DFT results

formula  symmetry  case  functional  result
BaYAlO4  Imma  on the lattice of BaScAlO4  HSE06  mean distance to the nearest neighbour 2.037 Å; mean distance from the Y site to its 6 nearest neighbours 2.226 Å
AuSnZn2  P4/mmm, no. 123  -  LDA  volume 17.5 Å³/atom
O8P2RbTa  C2/m, no. 12  under uniaxial strain of +0.5% in the [001] direction  HSE06  theoretical band gap 5.04 eV
Al2B2Ni  P4/mbm, no. 127  -  r2SCAN  elastic constant C44 78.32 GPa; Poisson's ratio (Hill average) 0.250; longitudinal speed of sound in a polycrystal 8.691 km/s; transverse speed of sound in a polycrystal 5.019 km/s; elastic Debye temperature 779.6 K